Calculated properties

clean amorphous InGaZnO<sub>4</sub>, surface O atom (bonded to Ga, Zn and In, and to Al of the adsorbate; 1.7 Å below the adsorbate-free surface's top heavy atom) beside intact adsorbed AlCl3, 0.86 nm⁻² coverage / r²SCAN+rVV10 (remark: one small patch, and a learned potential made the glass) / bond length O-Ga: 1.92 Å / bond length O-Zn: 2.05 Å / bond length O-In: 2.36 Å / bond length O-Al (to the adsorbate): 1.85 Å